Simulation summary

r2SCAN+rVV10 run on bare cobalt(0001), reaction Ta(NMe2)5 → C10H29N5Ta* + H* (by C-H scission; Ta(NMe2)5 = pentakis(dimethylamido)tantalum), 0.84 nm² of surface per supercell (remark: crowded by its periodic images) finished: Bader charge on the reacting Co atom in the transition state = 0.04 e, Bader charge on the reacting C atom in the transition state = 0.55 e, Bader charge on the reacting H atom in the transition state = -0.27 e